First-principles data

LAK ΔSCF on r2SCAN geometries run on amorphous In-Ga oxide (In:Ga = 2:1), Ga atom (neighbours O at 1.89, 1.95, 1.97 and 1.98 Å; H at 1.65 Å; nearest metal Ga at 3.10 Å; 1.65 Å from the defect) at an O vacancy holding one H (charge +1; as H on metal; the missing O was bonded to 1 In and 2 Ga; nearest metals In at 1.6 Å, Ga at 1.9 Å, Ga at 3.2 Å, In at 3.2 Å and Ga at 3.3 Å) (remark: not checked against measurements; a learned potential made the glass; includes a lasting rearrangement of the glass; without the cell's charged background, about 0.2 eV higher per unit of positive charge) finished: ΔBE(Ga 2p) relative to the Ga mean in the defect-free film = -0.31 eV
harmonic transition-state theory on optB88-vdW//rev-vdW-DF2 run on CH3CH(CH2)CH3* dissociation to CH3C(CH2)CH3* + H* over N-precovered (8.2 nm⁻²), Al-terminated θ-CuAl2(001), periodic surface cell of 1.46 square nanometres (remark: the same calculation in rev-vdW-DF2 missed its lab check on clean surfaces' barriers; the surface itself rearranges; the layer rearranges into a higher form than its reference, and a lower one may exist; the layer rearranges into a lower form than its reference; the layer has a lower arrangement that the search missed; the search may have missed a lower arrangement of the layer; may include a further rebuilding of the surface) finished: log10 of the reverse rate coefficient in s⁻¹ per surface site at 300 °C, for unit coverages of the reacting species = 3.4